Calculated properties

LDA on r²SCAN+rVV10 geometries gives a free-standing (001) slab of tetragonal (P42/nmc) HfO2 with 6 cation layers (2 adsorbed HF per face per 25 Å² surface unit cell, indices based on a 3.6 × 3.6 × 5.2 Å unit cell) (remark: not checked against measurements; the bare film is only metastable; it may have no barrier to the lower form; only metastable) an energy change from the bare film (per HF taken up, negative if favorable) of -2.087 eV.
optB86b-vdW gives bilayer α-In2Se3-type In2S3 with both fourfold sides at the interface, sliding from AcBbA BcCaB to AcBbA CaAbC stacking (biaxial strain of +2%, stacking sequence read from the bottom up, capital letters denote anions) (remark: not checked against measurements; a layer's own planes slip at some shifts, so it may keep its form only by symmetry) a lattice constant (fixed at the lone layer's with this strain) of 3.960 Å, a change in the electrostatic potential step (vacuum above minus below) of -57.4 mV, a switchable 2D polarization (half the magnitude of the change in the vertical dipole per area) of 0.254 pC/m and a peak interlayer shear stress of 389 MPa.
LC-ωPBE-D3(BJ)/SMD//B3LYP-D4 gives the aqueous cleavage of the Si-N bond of SiF2-NH in the ring SiF2NH(SiH2NH)3 (a cluster model of silicon nitride) by HF with H3O⁺ (3 further explicit waters, etchant at 1 mol/L, its parts already together, an alternative to the lowest path found, associative path) (remark: this method missed its lab check; ωB97M-V's Si-N barriers are far below those from measured etch rates) a Gibbs energy barrier at 25 °C (largest rise from the reactants or any minimum reached first) of 54.6 kJ/mol.
HSE06 on r²SCAN geometries predicts that an extra Y atom in amorphous La2O3 (charge +3, mean over cells) (remark: not checked against measurements; a learned potential made the glass; a saddle is unconfirmed; the glass settles at the lowest site, which raises the barrier; a lower path may be missing) has a barrier to migrate 10 Å from its lowest site of 5.84 eV.
r²SCAN on r²SCAN+rVV10 geometries predicts that reacted Si2H6 (split into SiH3 (on Si) and H4OSi (with OH from the slab, with no bond to the surface)) on Si0.5Ge0.5(100) with Si–OH and Ge–H on every dimer, alternating sides along the dimer row (at a coverage of 0.82/nm²) (remark: one random arrangement of the alloy; other products may be lower) has a shift of the vacuum level by the adsorbate (relative to the adsorbate-free surface) of 0.05 eV.
r²SCAN gives a Ga atom (bonded to 4 O; 3.24 Å from the defect) at an O vacancy (charge 0; the missing O was bonded to 1 Ga and 2 Zn; nearest metals Ga at 1.5 Å, Zn at 1.6 Å, Zn at 2.5 Å, Ga at 3.2 Å and Ga at 3.5 Å) in amorphous GaZnO_x (Ga/Zn = 5/1) (remark: such values missed their lab check; a learned potential made the glass; the sign means little, as η is near 1) a quadrupole coupling C_Q of ⁷¹Ga of -20.0 MHz and a field-gradient asymmetry η of 0.91.
r²SCAN predicts that Cu_i at the In core of the full 60° dislocation in indium phosphide (InP) [F-43m] (Burgers vector 1/2⟨110⟩, line along ⟨110⟩, glide plane (111), core structure: glide set, with a 5/7 ring and a single period, one defect per 16.7 Å of line) (remark: this method missed its lab check in Si; includes the potential of a charged line, which depends on the cell) has a binding energy to the dislocation (positive if they attract, charge +1) of 0.11 eV.
rev-vdW-DF2 predicts that the reaction Si(CH3)3* → Si(CH3)2* + CH3* on Al/Cu-terminated θ-CuAl2(101) (remark: not checked against measurements) has a reaction energy (each species adsorbed separately) of 0.27 eV.
r²SCAN+rVV10 predicts that the reaction S-S + CH3OH → S-OCH3 + H-S of one molecule with one S-S bond in amorphous GeS2 (at one 2.06 Å bond picked for a low product, with the attacked S bonded to 1 S and 1 Ge, and the leaving S to 1 S and 1 Ge at an angle of 95° to the bond, in the product) (remark: a learned potential made the glass) has a distance from the attacked S to the leaving S of 3.47 Å, a distance from the attacked S to the molecule's O of 1.65 Å, a distance from the molecule's O to the transferred H of 5.48 Å and a distance from the leaving S to the transferred H of 1.35 Å.
r²SCAN ΔSCF on r²SCAN+rVV10 geometries gives a C atom (bonded to 3 H and C) of intact adsorbed EtOH on Si(111)-2×2 with adatoms plus rest atoms, clean (at a coverage of 0.65/nm²) (remark: the real surface's full reconstruction is left out) a core-level C 1s binding energy (from the vacuum level of the adsorbate-free surface, calibrated to one measured line) of 290.67 eV.
r²SCAN predicts that a free-standing 0.78 nm thick (111) film of RuAl [Pm-3m] (9 atomic layers, both faces Al-terminated, with 6.5 H atoms/nm² adsorbed in an ordered layer on the top face, 300 K, current along [10-1]) (remark: not checked against measurements) has a ratio to the bulk's conductivity (at the same constant relaxation time) of 0.309.
r²SCAN gives indium arsenide (InAs) [F-43m] (shear plane (111), shear direction [11-2], constant isotropic confining pressure 8 GPa, all other stresses relaxed, stress and strain zeroed after pressurization) (remark: not checked against measurements) an ideal shear strength (first peak of the true stress) of 2.39 GPa and an engineering shear strain at the peak stress of 26.2 %.
r²SCAN+rVV10 gives Ca/Sn co-doped zinc-blende AlN (8.33% Ca and 8.33% Sn, as fractions of cation sites) (cell and ions relaxed to zero stress, single Al40Ca4Sn4N48 SQS cell) (remark: not checked against measurements) a lattice constant a of 4.479 Å.
r²SCAN on HSE06 geometries gives an indium–sulfur defect pair (In(Ga)–S(O)) in monoclinic Ga2O3 (charge +1, spin 1/2, on the O site with 3 Ga at a mean 1.91 Å and the Ga site with 6 O at a mean 2.00 Å, about C1 symmetry, nucleus: In with 5 O at 2.06 to 2.18 Å and 1 S at 2.53 Å, part of the defect, 2.53 Å from the atom with the most spin) (remark: this charge is never the stable one) a quadrupole coupling eQVzz/h of ¹¹⁵In of 103 MHz and a net spin on the atom (in its Voronoi cell) of 0.036 electrons.
r²SCAN+rVV10 on rescaled r²SCAN geometries predicts that vacancy-trapped helium in Ta [P42/mnm] (lowest-energy Ta site) (remark: not checked against measurements) has a log10 of the vacancies per host atom needed to trap half of the He (100 °C) of -20.5, a log10 of the vacancies per host atom needed to trap half of the He (400 °C) of -11.5 and a log10 of the vacancies per host atom needed to trap half of the He (800 °C) of -7.4.
HSE06 on r²SCAN+rVV10 geometries predicts that AlN (wurtzite, overall cation-site occupancy: Mg 25%, Hf 25%, dopants in full columns along c) (Al24Mg12Hf12N48 supercell, cell shape and volume relaxed to zero stress) (remark: this method missed its lab check) has a calculated band gap (counting any defect levels) of 3.92 eV.